Computed values

According to r²SCAN+rVV10, Cs3In2Cl9 [R-3c, #167] has a rate of change of the band gap with pressure of 11.6 meV/GPa, a computed band gap volume deformation potential of -0.21 eV, a computed hydrostatic deformation potential of the lowest direct gap (dE/d ln V) of -0.21 eV and a bulk modulus −V(∂P/∂V) of 18.1 GPa. At the r²SCAN level, CuCrZrS4 [P2/m] shows a largest local spin moment inside an integration sphere of 2.76 μ_B. At the r²SCAN+rVV10 level, CdZn3Se4 [P-4m2, #115] shows a 4d-projected electron count per Cd site in the occupied bands of 10, a VBM-referenced center of mass of the occupied Cd 4d partial DOS of -8.03 eV, a 3d-projected electron count per Zn site in the occupied bands of 10, a VBM-referenced center of mass of the occupied Zn 3d partial DOS of -6.42 eV, a 4p-projected electron count per Se site in the occupied bands of 5.2 and a VBM-referenced center of mass of the occupied Se 4p partial DOS of -2.44 eV. At the r²SCAN level, ZrCoNiIn [F-43m, #216] shows a C_abs/V of a small sphere in water (400–700 nm) of 12 μm²/μm³ and a C_abs/V of a small sphere in water (700–1350 nm) of 3.0 μm²/μm³. At the r²SCAN+rVV10 level, C9H10N2O4S [P21] shows an electron density-of-states effective mass of 3.2 m₀, a CB effective density of states at 300 K of 1.4e+20 cm⁻³, an energy of the next conduction band above the lowest one of 0.02 eV, a valence-band hole effective mass of 2.9 m₀, a hole DOS mass mdh of 6.1 m₀ and a valence band effective density of states Nv at 300 K of 3.8e+20 cm⁻³. According to r²SCAN, Mn2Ir5GeB2 [P4/mbm] has a DOS at the Fermi level (SOC included) of 0.16 per eV per atom. According to r²SCAN, Sr2Mg12Ag7 [P-6, #174] has an average net Bader charge per Sr atom of 1.36 e, an average net Bader charge per Mg atom of 1.35 e and an average net Bader charge per Ag atom of -2.70 e. According to r²SCAN, W2B3 [Imm2, #44] (remark: metallic, and in good metals electrons carry most of the heat) has a carrier thermal conductivity at 300 K according to the Wiedemann–Franz law of 54 W/m-K, a bulk/shear modulus ratio of 1.42, a P-wave velocity VP of 6.96 km/s, a shear wave velocity of 4.20 km/s, an average sound velocity of 4.64 km/s, a θD of 648 K and a κL,min of 1.9 W/m-K.